According to r2SCAN+D3(BJ), RuNb2 in P-3m1 (pressure: 6 GPa) has a density of states N(E) averaged over approximately E_F ± 0.2 eV of 0.430 states/eV per atom.
According to HSE06 hybrid DFT, InAlGa2P4 in Amm2 (on the lattice of InAlGa2As4) (remark: without LO-TO splitting) has a highest optical phonon frequency at Γ of 360 cm^-1.
According to DFT (PBEsol), AgMg3Ca2 in R-3m has a room-temperature resistivity of 10 uOhm cm.
At the HSE06 hybrid DFT level, Ag2SbOF5 in Imm2 shows a cell volume per atom of 20 A^3/atom.